## MgZnSe2 (Pmn21)
r2SCAN+rVV10 results
rms displacement of Mg along the a axis at 298 K: 0.126 Å
b-axis RMS displacement of Mg at 298 K: 0.122 Å
r.m.s. amplitude of thermal vibration of Mg along the c-axis at T = 298 K: 0.130 Å
rms displacement of Zn along the a axis at 298 K: 0.122 Å
b-axis RMS displacement of Zn at 298 K: 0.125 Å
r.m.s. amplitude of thermal vibration of Zn along the c-axis at T = 298 K: 0.121 Å

## Mg2CdS3 (Fdd2)
DFT (r2SCAN) results
rms displacement of S along the a axis at 298 K: 0.112 Å
b-axis RMS displacement of S at 298 K: 0.108 Å
r.m.s. amplitude of thermal vibration of S along the c-axis at T = 298 K: 0.109 Å

## strontium dialuminate (#15)
DFT (r2SCAN) results
rms displacement of O along the a axis at 298 K: 0.092 Å
b-axis RMS displacement of O at 298 K: 0.086 Å
r.m.s. amplitude of thermal vibration of O along the c-axis at T = 298 K: 0.083 Å

## AgCuInGaTe4 (I-4)
r2SCAN+rVV10 results
r.m.s. amplitude of thermal vibration of Ga along the c-axis at T = 298 K: 0.113 Å
root-mean-square displacement of gallium perpendicular to the c axis at 298 K: 0.120 Å
r.m.s. amplitude of thermal vibration of Te along the c-axis at T = 298 K: 0.119 Å
root-mean-square displacement of tellurium perpendicular to the c axis at 298 K: 0.116 Å

## Ca3Mg2Cu2P4 (P-3m1)
DFT (r2SCAN) results
r.m.s. amplitude of thermal vibration of Ca along the c-axis at T = 298 K: 0.087 Å
root-mean-square displacement of calcium perpendicular to the c axis at 298 K: 0.091 Å
r.m.s. amplitude of thermal vibration of Mg along the c-axis at T = 298 K: 0.091 Å
root-mean-square displacement of magnesium perpendicular to the c axis at 298 K: 0.088 Å
r.m.s. amplitude of thermal vibration of Cu along the c-axis at T = 298 K: 0.100 Å
root-mean-square displacement of copper perpendicular to the c axis at 298 K: 0.089 Å

## SrCrTeO6 (#163)
DFT (r2SCAN) results
r.m.s. amplitude of thermal vibration of Sr along the c-axis at T = 298 K: 0.077 Å
root-mean-square displacement of strontium perpendicular to the c axis at 298 K: 0.097 Å
r.m.s. amplitude of thermal vibration of Cr along the c-axis at T = 298 K: 0.085 Å
root-mean-square displacement of chromium perpendicular to the c axis at 298 K: 0.069 Å
r.m.s. amplitude of thermal vibration of Te along the c-axis at T = 298 K: 0.079 Å
root-mean-square displacement of tellurium perpendicular to the c axis at 298 K: 0.065 Å

## RbBiTe2 (R-3m)
r2SCAN+rVV10 results
r.m.s. amplitude of thermal vibration of Rb along the c-axis at T = 298 K: 0.140 Å
root-mean-square displacement of rubidium perpendicular to the c axis at 298 K: 0.155 Å
r.m.s. amplitude of thermal vibration of Bi along the c-axis at T = 298 K: 0.134 Å
root-mean-square displacement of bismuth perpendicular to the c axis at 298 K: 0.122 Å
r.m.s. amplitude of thermal vibration of Te along the c-axis at T = 298 K: 0.118 Å
root-mean-square displacement of tellurium perpendicular to the c axis at 298 K: 0.121 Å

## monocalcium ferrite (#63)
r2SCAN+U results
rms displacement of Ca along the a axis at 298 K: 0.062 Å
b-axis RMS displacement of Ca at 298 K: 0.075 Å
r.m.s. amplitude of thermal vibration of Ca along the c-axis at T = 298 K: 0.084 Å
rms displacement of Fe along the a axis at 298 K: 0.075 Å
b-axis RMS displacement of Fe at 298 K: 0.067 Å
r.m.s. amplitude of thermal vibration of Fe along the c-axis at T = 298 K: 0.064 Å

## FeB-type lanthanum monosilicide
DFT (r2SCAN) results
rms displacement of La along the a axis at 298 K: 0.082 Å
b-axis RMS displacement of La at 298 K: 0.081 Å
r.m.s. amplitude of thermal vibration of La along the c-axis at T = 298 K: 0.084 Å
rms displacement of Si along the a axis at 298 K: 0.087 Å
b-axis RMS displacement of Si at 298 K: 0.083 Å
r.m.s. amplitude of thermal vibration of Si along the c-axis at T = 298 K: 0.094 Å

## BiMg2O2(PO4) (Pnma)
DFT (r2SCAN) results
rms displacement of Bi along the a axis at 298 K: 0.075 Å
b-axis RMS displacement of Bi at 298 K: 0.076 Å
r.m.s. amplitude of thermal vibration of Bi along the c-axis at T = 298 K: 0.081 Å
rms displacement of Mg along the a axis at 298 K: 0.088 Å
b-axis RMS displacement of Mg at 298 K: 0.078 Å
r.m.s. amplitude of thermal vibration of Mg along the c-axis at T = 298 K: 0.072 Å

## Mg2FeTeO6 (P1)
r2SCAN+U results
rms displacement of Mg along the a axis at 298 K: 0.071 Å
b-axis RMS displacement of Mg at 298 K: 0.072 Å
r.m.s. amplitude of thermal vibration of Mg along the c-axis at T = 298 K: 0.078 Å
rms displacement of Fe along the a axis at 298 K: 0.070 Å
b-axis RMS displacement of Fe at 298 K: 0.070 Å
r.m.s. amplitude of thermal vibration of Fe along the c-axis at T = 298 K: 0.079 Å

## CsYCdTe3 (#63)
r2SCAN+rVV10 results
rms displacement of Cs along the a axis at 298 K: 0.150 Å
b-axis RMS displacement of Cs at 298 K: 0.145 Å
r.m.s. amplitude of thermal vibration of Cs along the c-axis at T = 298 K: 0.186 Å
rms displacement of Y along the a axis at 298 K: 0.104 Å
b-axis RMS displacement of Y at 298 K: 0.135 Å
r.m.s. amplitude of thermal vibration of Y along the c-axis at T = 298 K: 0.107 Å

## Nb2NiSe2S4 (#12)
r2SCAN+rVV10 results
rms displacement of Se along the a axis at 298 K: 0.104 Å
b-axis RMS displacement of Se at 298 K: 0.082 Å
r.m.s. amplitude of thermal vibration of Se along the c-axis at T = 298 K: 0.096 Å
rms displacement of S along the a axis at 298 K: 0.100 Å
b-axis RMS displacement of S at 298 K: 0.090 Å
r.m.s. amplitude of thermal vibration of S along the c-axis at T = 298 K: 0.091 Å

## Zn2AlO2N (#36)
DFT (r2SCAN) results
rms displacement of Zn along the a axis at 298 K: 0.075 Å
b-axis RMS displacement of Zn at 298 K: 0.077 Å
r.m.s. amplitude of thermal vibration of Zn along the c-axis at T = 298 K: 0.082 Å
rms displacement of Al along the a axis at 298 K: 0.065 Å
b-axis RMS displacement of Al at 298 K: 0.063 Å
r.m.s. amplitude of thermal vibration of Al along the c-axis at T = 298 K: 0.066 Å

## Ba4FeTi2O10 (Cmce)
r2SCAN+U results
rms displacement of Ti along the a axis at 298 K: 0.064 Å
b-axis RMS displacement of Ti at 298 K: 0.070 Å
r.m.s. amplitude of thermal vibration of Ti along the c-axis at T = 298 K: 0.066 Å
rms displacement of O along the a axis at 298 K: 0.091 Å
b-axis RMS displacement of O at 298 K: 0.090 Å
r.m.s. amplitude of thermal vibration of O along the c-axis at T = 298 K: 0.102 Å

## Sr2Cu(HSeO3)2(SeO3)2 (#2)
DFT (r2SCAN) results
rms displacement of O along the a axis at 298 K: 0.118 Å
b-axis RMS displacement of O at 298 K: 0.122 Å
r.m.s. amplitude of thermal vibration of O along the c-axis at T = 298 K: 0.133 Å

## Cu2InGaSe4 (#121)
DFT (r2SCAN) results
r.m.s. amplitude of thermal vibration of Cu along the c-axis at T = 298 K: 0.139 Å
root-mean-square displacement of copper perpendicular to the c axis at 298 K: 0.130 Å
r.m.s. amplitude of thermal vibration of In along the c-axis at T = 298 K: 0.112 Å
root-mean-square displacement of indium perpendicular to the c axis at 298 K: 0.104 Å
r.m.s. amplitude of thermal vibration of Ga along the c-axis at T = 298 K: 0.100 Å
root-mean-square displacement of gallium perpendicular to the c axis at 298 K: 0.099 Å

## LaIrF7 (P21/c)
DFT (r2SCAN) results
rms displacement of F along the a axis at 298 K: 0.138 Å
b-axis RMS displacement of F at 298 K: 0.142 Å
r.m.s. amplitude of thermal vibration of F along the c-axis at T = 298 K: 0.134 Å

## Ca2TaWO6 (#146)
r2SCAN+U results
r.m.s. amplitude of thermal vibration of Ca along the c-axis at T = 298 K: 0.113 Å
root-mean-square displacement of calcium perpendicular to the c axis at 298 K: 0.083 Å
r.m.s. amplitude of thermal vibration of Ta along the c-axis at T = 298 K: 0.059 Å
root-mean-square displacement of tantalum perpendicular to the c axis at 298 K: 0.055 Å
r.m.s. amplitude of thermal vibration of W along the c-axis at T = 298 K: 0.056 Å
root-mean-square displacement of tungsten perpendicular to the c axis at 298 K: 0.054 Å

## BaNb8O14 (#55)
DFT (r2SCAN) results
rms displacement of O along the a axis at 298 K: 0.071 Å
b-axis RMS displacement of O at 298 K: 0.069 Å
r.m.s. amplitude of thermal vibration of O along the c-axis at T = 298 K: 0.071 Å

## Hf8C5N3 (R-3m)
DFT (r2SCAN) results
r.m.s. amplitude of thermal vibration of Hf along the c-axis at T = 298 K: 0.049 Å
root-mean-square displacement of hafnium perpendicular to the c axis at 298 K: 0.049 Å
r.m.s. amplitude of thermal vibration of C along the c-axis at T = 298 K: 0.057 Å
root-mean-square displacement of carbon perpendicular to the c axis at 298 K: 0.057 Å
r.m.s. amplitude of thermal vibration of N along the c-axis at T = 298 K: 0.059 Å
root-mean-square displacement of nitrogen perpendicular to the c axis at 298 K: 0.061 Å

## tetradymite-type Bi2Te2Se
r2SCAN+rVV10 results
r.m.s. amplitude of thermal vibration of Bi along the c-axis at T = 298 K: 0.132 Å
root-mean-square displacement of bismuth perpendicular to the c axis at 298 K: 0.108 Å
r.m.s. amplitude of thermal vibration of Te along the c-axis at T = 298 K: 0.121 Å
root-mean-square displacement of tellurium perpendicular to the c axis at 298 K: 0.105 Å
r.m.s. amplitude of thermal vibration of Se along the c-axis at T = 298 K: 0.110 Å
root-mean-square displacement of selenium perpendicular to the c axis at 298 K: 0.102 Å

## CuScTe2 (#12)
r2SCAN+rVV10 results
rms displacement of Te along the a axis at 298 K: 0.095 Å
b-axis RMS displacement of Te at 298 K: 0.099 Å
r.m.s. amplitude of thermal vibration of Te along the c-axis at T = 298 K: 0.097 Å

## SnO (Pmn21)
r2SCAN+rVV10 results
rms displacement of Sn along the a axis at 298 K: 0.100 Å
b-axis RMS displacement of Sn at 298 K: 0.117 Å
r.m.s. amplitude of thermal vibration of Sn along the c-axis at T = 298 K: 0.131 Å
rms displacement of O along the a axis at 298 K: 0.105 Å
b-axis RMS displacement of O at 298 K: 0.133 Å
r.m.s. amplitude of thermal vibration of O along the c-axis at T = 298 K: 0.132 Å

## AlMoO4 (Cmmm)
r2SCAN+U results
rms displacement of O along the a axis at 298 K: 0.068 Å
b-axis RMS displacement of O at 298 K: 0.067 Å
r.m.s. amplitude of thermal vibration of O along the c-axis at T = 298 K: 0.065 Å

## Ta2FePtSn2 (#122)
DFT (r2SCAN) results
r.m.s. amplitude of thermal vibration of Ta along the c-axis at T = 298 K: 0.058 Å
root-mean-square displacement of tantalum perpendicular to the c axis at 298 K: 0.058 Å
r.m.s. amplitude of thermal vibration of Fe along the c-axis at T = 298 K: 0.059 Å
root-mean-square displacement of iron perpendicular to the c axis at 298 K: 0.060 Å
r.m.s. amplitude of thermal vibration of Pt along the c-axis at T = 298 K: 0.058 Å
root-mean-square displacement of platinum perpendicular to the c axis at 298 K: 0.058 Å

## TlPO4 (Cmcm)
DFT (r2SCAN) results
rms displacement of Tl along the a axis at 298 K: 0.109 Å
b-axis RMS displacement of Tl at 298 K: 0.091 Å
r.m.s. amplitude of thermal vibration of Tl along the c-axis at T = 298 K: 0.075 Å
rms displacement of P along the a axis at 298 K: 0.070 Å
b-axis RMS displacement of P at 298 K: 0.081 Å
r.m.s. amplitude of thermal vibration of P along the c-axis at T = 298 K: 0.082 Å

## KPrF4 (#62)
DFT (r2SCAN) results
rms displacement of K along the a axis at 298 K: 0.104 Å
b-axis RMS displacement of K at 298 K: 0.137 Å
r.m.s. amplitude of thermal vibration of K along the c-axis at T = 298 K: 0.109 Å
rms displacement of Pr along the a axis at 298 K: 0.076 Å
b-axis RMS displacement of Pr at 298 K: 0.067 Å
r.m.s. amplitude of thermal vibration of Pr along the c-axis at T = 298 K: 0.083 Å

## C12H22N2O2S2 (#2)
r2SCAN+rVV10 results
rms displacement of O along the a axis at 298 K: 0.159 Å
b-axis RMS displacement of O at 298 K: 0.248 Å
r.m.s. amplitude of thermal vibration of O along the c-axis at T = 298 K: 0.159 Å
rms displacement of N along the a axis at 298 K: 0.145 Å
b-axis RMS displacement of N at 298 K: 0.188 Å
r.m.s. amplitude of thermal vibration of N along the c-axis at T = 298 K: 0.138 Å

## Li2Sr6Cr2ON8 (#2)
DFT (r2SCAN) results
rms displacement of N along the a axis at 298 K: 0.093 Å
b-axis RMS displacement of N at 298 K: 0.087 Å
r.m.s. amplitude of thermal vibration of N along the c-axis at T = 298 K: 0.092 Å

## HfV4S8 (#194)
DFT (r2SCAN) results
r.m.s. amplitude of thermal vibration of Hf along the c-axis at T = 298 K: 0.061 Å
root-mean-square displacement of hafnium perpendicular to the c axis at 298 K: 0.081 Å
r.m.s. amplitude of thermal vibration of V along the c-axis at T = 298 K: 0.069 Å
root-mean-square displacement of vanadium perpendicular to the c axis at 298 K: 0.067 Å
r.m.s. amplitude of thermal vibration of S along the c-axis at T = 298 K: 0.076 Å
root-mean-square displacement of sulfur perpendicular to the c axis at 298 K: 0.076 Å

## strontium hydride chloride (#129)
DFT (r2SCAN) results
r.m.s. amplitude of thermal vibration of Sr along the c-axis at T = 298 K: 0.105 Å
root-mean-square displacement of strontium perpendicular to the c axis at 298 K: 0.092 Å
r.m.s. amplitude of thermal vibration of H along the c-axis at T = 298 K: 0.156 Å
root-mean-square displacement of hydrogen perpendicular to the c axis at 298 K: 0.155 Å
r.m.s. amplitude of thermal vibration of Cl along the c-axis at T = 298 K: 0.114 Å
root-mean-square displacement of chlorine perpendicular to the c axis at 298 K: 0.112 Å